First-principles data

Task: estimate the r2SCAN+rVV10 result for the reaction SiHCl3(g) → SiCl3* + H* (dissociative adsorption) at two neighbouring atoms of a step's edge (bare Si and bare Si) on otherwise H-passivated 4H-SiC(000-1) surface with bilayer-high steps (surface cell area 2.62 nm²).
Answer: new Si-Si bond length in the product 2.46 Å and r(H-Si), bond formed, in the product geometry 1.48 Å

Task: estimate the HSE06 on r2SCAN geometries result for a Ga atom (bonded to 4 O; 3.83 Å from the defect) at interstitial H (charge +1; as a hydroxyl; nearest metals In at 2.5 Å, Zn at 2.6 Å, Zn at 2.8 Å, Ga at 2.9 Å and Zn at 3.2 Å) in InGaZnO4 (amorphous, low density, 5.53 g/cm³) (remark: such values missed their lab check; a learned potential made the glass).
Answer: ⁷¹Ga QCC (C_Q) -4.9 MHz

Q: What does optB86b-vdW give for AbA/BcB/CaC/AbA/BcB/CaC/AbA-stacked 7-layer WS2 (anion positions in capital letters, lowest atomic plane first) (remark: not checked against measurements)?
A: The calculated band gap is 0.95 eV.

Q: What does r2SCAN give for the Σ43 (761)[-111] symmetric tilt grain boundary in diamond-cubic Si (remark: may depend on the cell's size)?
A: The nearest-neighbour Si–Si distance is 2.28 Å.

Q: What does PBEsol give for polar orthorhombic (Pca21) HfO2 with Gd on 3.12% of the cation sites and Ta on 3.12% of the cation sites (stress-free, one quasi-random Hf30GdTaO64 cell, uniform polarization reversal with oxygen crossing the cation planes, through Pbcm) (remark: not checked against measurements)?
A: The switching barrier E_b is 163.1 meV per formula unit, the energy of the switched state relative to the initial state, with the dopant sites unchanged is 0.3 meV per formula unit and the half the switched polarization along c is 67.7 μC cm⁻².

Q: What does HSE06 ΔSCF on r2SCAN+rVV10 geometries give for a surface O atom (bonded to Si, and to W of the adsorbate; 0.4 Å below the adsorbate-free surface's top heavy atom; one of 3 alike) beside the adsorbed product of the step O-H* + (O)2WF4* → (O)3WF3* + HF (earlier: WF6 binds at O-H and loses F as HF, then the grafted group loses F as HF to another O-H) on amorphous SiO2 with 4.1 OH groups/nm² (adsorbate coverage of 0.69 per nm²) (remark: its lab check passed, but had no case like this; one small patch, and a learned potential made the glass; the surface is metastable, as it has a lower form; the product may have lower forms)?
A: The O 1s core ionization energy (relative to the vacuum level of the surface with no adsorbate, calibrated using one experimental peak) is 537.85 eV and the O 1s core-level shift with respect to the substrate line is -0.32 eV.

Q: What does ωB97X-D3(BJ) give for gaseous Zr(NMe2)2(OH)2⁺ (doublet, cation of: bis(dimethylamido)dihydroxozirconium)?
A: The ZPVE is 5.138 eV.

Q: What does LDA give for parallel-stacked bilayer BN (Ab Bc registry) (out-of-plane pressure of 1 GPa, stacking labeled bottom to top, anions in uppercase) (remark: not checked against measurements)?
A: The perpendicular distance between facing atomic planes of neighbouring layers is 3.132 Å, the electrostatic potential difference (vacuum above minus vacuum below) is 188.3 mV, the ω_shear (rigid layers) is 42.8 cm-1, the interlayer breathing mode frequency in the rigid-layer approximation is 99.0 cm-1 and the atom-averaged electrostatic potential of the upper layer minus that of the lower layer is 183.1 mV.

Task: estimate the ωB97M-V without VV10//ωB97X-D3(BJ) result for gaseous IrCp(NH3) (name: ammine(cyclopentadienyl)iridium) (remark: not checked against measurements).
Answer: rotationally averaged electronic polarisability in the static limit 16.1 Å^3

Q: What does rev-vdW-DF2 give for the reaction B2* → 2 B* on Si-terminated C54-TiSi2(111) (remark: not checked against measurements; the surface itself rearranges)?
A: The reaction energy for separately adsorbed reactants and products is 0.24 eV.

Q: What does LAK on r2SCAN geometries give for an O atom (bonded to 3 In and 1 Zn; 2.81 Å from the defect) (the lower in coupling of 2 such) at an O vacancy holding one H (charge +1; as H on metal; the missing O was bonded to 4 In; nearest metals In at 2.2 Å, In at 2.3 Å, In at 2.5 Å, In at 2.7 Å and Zn at 2.9 Å) in amorphous indium zinc oxide with an atomic In:Zn ratio of 5:1 (remark: such values missed their lab check; a learned potential made the glass; the sign means little, as η is near 1)?
A: The ¹⁷O C_Q is -2.20 MHz.

Task: estimate the B2GP-PLYP-D3(BJ)//ωB97X-D3(BJ) result for gaseous Si(NMe2)(OMe)3 (name: (dimethylamino)trimethoxysilane) (remark: not checked against measurements).
Answer: VIE 8.41 eV and adiabatic ionization potential 7.64 eV

Q: What does LAK on r2SCAN geometries give for SiGe (F-43m) with P on 3.12% of the Si sites (7.3×10²⁰ cm⁻³) (ordered alloy, periodic array of neutral dopants, at the undoped r2SCAN lattice, no spin-orbit coupling) (remark: the same calculation in HSE06 missed its lab check)?
A: The calculated host band gap change from the same number of free electrons alone (jellium countercharge, no dopant atoms) is -0.003 eV, the conductivity effective mass of the undoped host with an equal electron concentration in jellium is 0.376 mₑ and the bare free-carrier plasmon energy of the impurity-free host with the same number of added electrons in jellium is 1.64 eV.

Task: estimate the r2SCAN-D4//ωB97X-D3(BJ) result for dissociative electron capture by gaseous ZrCl3I to give ZrCl3 + I⁻ (remark: not checked against measurements).
Answer: minimum energy thermochemically required for the reaction at 0 K 0.44 eV

Q: What does r2SCAN-D4//PBE0-D3(BJ) give for the gas-phase reaction Ni(Me-amd)2 → Ni(CH3NCNCH3)(Me-amd) + CH3 (Me-amd: N,N'-dimethylacetamidinate) (remark: not checked against measurements)?
A: The molar enthalpy of reaction at 298 K is 304.4 kJ/mol.

Task: estimate the PBEsol result for the band of the symmetric N-H stretch of weakly hydrogen-bonded NH2 bonded to Si (3 modes per cell) at the reacting site after the step N-H* + SiMe3(NMe2) → N-SiMe2(NMe2)* + CH4 on β-phase Si3N4 (0001) surface with areal densities of 6.0 NH2/nm² and 6.0 NH/nm² (1.5 nm² supercell) (remark: not checked against measurements; the product may have lower forms).
Answer: IR band intensity per simulation cell (electric field along the surface normal) 33 km/mol

Task: estimate the LAK on r2SCAN geometries result for a Ga atom (bonded to 5 O at 1.85 to 2.04 Å) (the lower in coupling of 2 such) in amorphous mixed oxide of indium, gallium and zinc in the atomic proportions 1:2:1 (defect-free quenched configuration #2) (remark: such values missed their lab check; a learned potential made the glass).
Answer: ⁷¹Ga QCC (C_Q) -5.0 MHz

Q: What does r2SCAN give for a Zn atom (bonded to 5 O; to 4 O without the defect; 3.78 Å from the defect) at interstitial H (charge -1; as H on metal; nearest metals Ga at 1.6 Å, Zn at 2.1 Å, In at 3.1 Å, Zn at 3.2 Å and In at 3.3 Å) in amorphous mixed oxide of indium, gallium and zinc in the atomic proportions 3:1:2 (remark: not checked against measurements; a learned potential made the glass; usually not the lowest form at this charge; includes a lasting rearrangement of the glass; without the cell's charged background, about 0.2 eV higher per unit of positive charge; with the core hole its sign may differ)?
A: The initial-state Zn 1s core-level shift (CLS) from the mean Zn binding energy in the defect-free film is 0.27 eV and the initial-state contribution to the Zn 1s binding energy shift, referenced to the same atom with no defect present is -0.47 eV.

Q: What does r2SCAN give for a Co atom occupying a B lattice site (Co_B) in cubic boron monoarsenide (F-43m) (charge state -1, 3 unpaired electrons)?
A: The isotropic on-site force constant of Co is 18.4 eV/Å².

Q: What does BEEF-vdW on rescaled rev-vdW-DF2 geometries give for a single Ge_Si defect 3.1 Å beneath the Si-terminated PtSi(011) surface (lattice constants ordered b < a < c) (remark: the same calculation in rev-vdW-DF2 missed its lab check on pure metals)?
A: The E_f(Ge_Si) with respect to solid Ge and Si is 0.55 eV and the segregation energy relative to the equivalent site 5.1 Å below the surface (negative if this site is favored) is 0.09 eV.

Task: estimate the HISS result for a Ga dangling bond (backed by two As and one O) near the interface of Al2O3 on Ga-terminated GaAs(001) (0.5 Å into the GaAs from interface 2, the lower cation-terminated (001) face of GaAs against Al2O3) (remark: one site in one model; shallow levels aren't counted).
Answer: lowest-energy charge state with the Fermi level at the GaAs valence band edge 1 e and most stable defect charge when the Fermi energy is at the bottom of the GaAs conduction band -1 e

Task: estimate the harmonic transition-state theory on RPBE//rev-vdW-DF2 result for SiClF3* ⟶ SiF3* + Cl* at the Si-terminated (011) facet of RhSi (MnP structure type, lattice constants b < a < c).
Answer: log10 k_b (s⁻¹ per site, unit coverages) at 300 °C -4.3 and log10 of the reaction probability per incident gas molecule at 300 °C -14.0

Q: What does one-shot HSE06 on r2SCAN+rVV10 orbitals and geometries give for a vacuum-separated HfO2 (100) slab containing 6 cation layers and constructed from the monoclinic structure (space group P21/c) (27 Å² surface cell, 4 H2O added to each of the top and bottom faces) (remark: the same calculation in r2SCAN+rVV10 missed its lab check)?
A: The E_surf (mean of both faces, relative to the crystal and free H2O at 0 K) is -0.61 J/m^2 and the binding energy per adsorbed H2O relative to the pristine film (negative for favorable binding) is -1.033 eV.

Task: estimate the r2SCAN+rVV10 result for vacancy-compensated Ga-doped Pca2₁ Hf0.5Zr0.5O2, Ga on 12.5% of cation sites and vacancies on 3.12% of O sites (zero external stress, single Hf14Zr14Ga4O62 SQS cell, concerted ferroelectric switching by O migration across the cation layers via Pbcm) (remark: includes an atom's hop to another site).
Answer: mean anion shift relative to the cation sublattice 0.812 Å and path-averaged Z* per anion -2.01 e

Task: estimate the PBEsol result for polar orthorhombic (space group No. 29) Hf0.5Zr0.5O2 co-substituted with La (12.5% of cation sites) and Ge (6.25% of cation sites) plus compensating O-site vacancies (3.12% of O sites) (zero external stress, single Hf13Zr13La4Ge2O62 SQS cell, concerted ferroelectric switching by O migration across the cation layers via Pbcm) (remark: the same calculation in r2SCAN+rVV10 missed its lab check; includes an atom's hop to another site; real films switch at far lower fields).
Answer: intrinsic coercive field from the maximum slope of the switching path, forward 22.8 MV/cm and intrinsic coercive field from the maximum slope of the switching path, backward 33.1 MV/cm

Task: estimate the ωB97X-D3(BJ) result for gaseous IrCp(C2H4)⁻ (doublet, anion of: (cyclopentadienyl)(ethylene)iridium).
Answer: shortest Ir–C bond length (central atom to ligand) 2.074 Å, maximum centre-to-ligand Ir–C distance 2.270 Å and C2H4-Ir-Cp angle 169 degrees

Task: estimate the HSE06 result for a Si dangling bond (back-bonded to one Ge, one O and one Si) with added S near the interface between HfO2/SiO2 and Si0.75Ge0.25(001) strained to the Si lattice (distance into Si0.75Ge0.25 from interface 1: 0.6 Å (upper (001) face of Si0.75Ge0.25, SiO2 overlayer)) (remark: one site in one model; shallow levels aren't counted; a lower structure may be missing; the passivant also bonds to other atoms; the defect moves or rebonds away from this site).
Answer: lowest-energy charge state with the Fermi level at the Si0.75Ge0.25 valence band edge 1 e and most stable defect charge when the Fermi energy is at the bottom of the Si0.75Ge0.25 conduction band -1 e

Task: estimate the HISS result for one added water molecule (whole or as two hydroxyls) in amorphous In-Ga oxide (In:Ga = 3:1) (mean over sites beside voids, Fermi level at the conduction band minimum, against water vapour) (remark: a learned potential made the glass; not checked against measurements, and a related check on crystals missed; without dispersion).
Answer: formation energy (charge 0, as two hydroxyls) -1.02 eV and formation energy (charge 0, as a whole molecule) -0.33 eV

Task: estimate the ωB97M-V/SMD//B3LYP-D4 with no outer waters result for aqueous [CuF(OH)(H2O)3] (square pyramidal, doublet).
Answer: Cu–F Wiberg bond index 0.21, Cu–OH Wiberg bond index 0.32, lowest Wiberg index between copper and an aqua ligand 0.07 and largest Cu–water Wiberg bond order 0.14

Task: estimate the rev-vdW-DF2 on r2SCAN+rVV10 geometries result for one CH4 molecule in porous organosilica glass (SiCOH) with Me/Si = 2/3 (simulation cell: Si27C18O45H54) (most favorable site in one cell, center to nearest glass atom 2.91 Å before insertion, shortest contact after insertion 2.51 Å for H–H) (remark: not checked against measurements; the glass is a bond-switching model).
Answer: binding energy of the dissolved species in the host (free gas as zero, negative if bound) -0.24 eV

Q: What does PBE0-D3(BJ) give for gaseous [La(NEtMe)3]2?
A: The r_min(La–N), centre to ligand is 2.275 Å, the longest lanthanum-nitrogen distance from centre to ligand is 2.574 Å, the partial charge on the central La from IAO population analysis is 1.08 e, the Bader charge of the central La atom is 2.03 e and the separation of the two central atoms is 3.811 Å.

Q: What does transition-state theory on rev-vdW-DF2//r2SCAN+rVV10 give for the reaction Mo(cht)(CO)3 → Mo(cht)(CO)2* + CO* (Mo(cht)(CO)3 = tricarbonyl(cycloheptatriene)molybdenum) on clean TiN(100) surface (1.16 nm² slab cell, gas phase at 10 Pa) (remark: this method missed its lab check on sticking probabilities; the adsorbed molecule has a nearly broken bond; the product can fall back, so it assumes a further step that takes 1 s)?
A: The base-10 logarithm of the per-site net rate in s⁻¹ at 150 °C, assuming no competing reactions is -2.7, the base-10 logarithm of the per-site net rate in s⁻¹ at 250 °C, assuming no competing reactions is 0.2, the base-10 logarithm of the per-site net rate in s⁻¹ at 350 °C, assuming no competing reactions is 1.3 and the base-10 logarithm of the per-site net rate in s⁻¹ at 450 °C, assuming no competing reactions is -0.4.